GGA-PBEsol run on LaNi2Zn in P63/mmc, -2.4% biaxial strain in the (0001) plane finished: volume = 15.3 Å³ per atom
r²SCAN run on TaW3Ag in Cm, no. 8, P = 5 GPa finished: density of states within about 0.2 eV of the Fermi energy = 0.603 states/eV per atom
PBE+D3(BJ) run on PbSnP2 in R3m, no. 160, biaxially strained by +1.5% in the (0001) plane (remark: without LO-TO splitting) finished: maximum zone-center phonon frequency (no LO-TO splitting) = 362 cm⁻¹
HSE06@PBE run on In4Ga4S3Se5 in P3m1, no. 156, sheared by +4.5% between the [1-100] and [0001] axes finished: computed minimum direct band gap = 1.215 eV